| Compound | Functional | Result |
|---|---|---|
| the reaction WF2* → WF* + F* on Si-terminated tetragonal WSi2(112) | rev-vdW-DF2 | length of the breaking W-F bond in the transition state 2.00 Å; magnitude of the imaginary frequency at the transition state in the rigid-slab approximation 92 1/cm; net atomic Bader charges summed over the adsorbate in the transition state -0.22 e; ZPVE correction to the forward barrier height -0.01 eV |
| the reaction WOF4* + Si* → WOF3* + SiF* on W(110) | rev-vdW-DF2 | length of the breaking W-F bond in the transition state 1.99 Å; F-Si separation at the saddle point for the nascent bond 2.22 Å; magnitude of the imaginary frequency at the transition state in the rigid-slab approximation 124 1/cm; net atomic Bader charges summed over the adsorbate in the transition state -1.79 e; ZPVE correction to the forward barrier height -0.02 eV |